DFT results

atomistic model 3 of SiO2 on the (001) surface of silicon, interstitial H (charge +1; 0.5 Å into the amorphous SiO2 from the interface; nearest its centre are H at 0.0 Å, Si at 1.5 Å and O at 2.4 Å) in a stack; PBEsol on HSE06 geometries (remark: atoms' shifts narrowly missed their lab check; one small model of the interface; includes a wider rearrangement of the stack); defect-induced initial-state Si 2p binding-energy shift for one atom 3.1 Å from the defect center (lower-valued of 2 site types at that distance): 0.92 eV; defect-induced chemical shift of the silicon 2p binding energy (initial state, one atom, higher-valued of 2 environments at 3.1 Å from the defect centre): 1.43 eV; O 1s ΔBE due to the defect (initial state, single atom, r = 3.1 Å from the defect centre): 0.32 eV; initial-state contribution to the defect-induced Si 2p binding-energy shift ΔEB, averaged over 2 atoms at a distance of 3.2 Å from the defect center: 0.35 eV; Si 2p ΔBE due to the defect (initial state, single atom, r = 3.3 Å from the defect centre): 0.37 eV; O 1s ΔBE due to the defect (initial state, single atom, r = 3.4 Å from the defect centre): 0.30 eV
HfO2/SiO2 on Si(001) (model 2), Si dangling bond (backed by two Si and one O) (charge +1; 1.0 Å into the Si from the Si/SiO2 interface at the channel's lower face; nearest its centre are Si at 0.0 Å, O at 1.6 Å and Si at 2.3 Å) in a stack; PBEsol on HSE06 geometries (remark: atoms' shifts narrowly missed their lab check; one small model of the interface); Si 2p ΔBE due to the defect (initial state, single atom, r = 0.0 Å from the defect centre): 1.45 eV; O 1s ΔBE due to the defect (initial state, single atom, r = 1.6 Å from the defect centre): 1.02 eV; initial-state contribution to the defect-induced Si 2p binding-energy shift ΔEB, averaged over 2 atoms at a distance of 2.3 Å from the defect center: 0.71 eV; Si 2p ΔBE due to the defect (initial state, single atom, r = 3.1 Å from the defect centre): 0.50 eV; initial-state contribution to the defect-induced Si 2p binding-energy shift ΔEB, averaged over 2 atoms at a distance of 3.3 Å from the defect center: 0.50 eV; initial-state contribution to the defect-induced Si 2p binding-energy shift ΔEB, averaged over 3 atoms at a distance of 3.8 Å from the defect center: 0.35 eV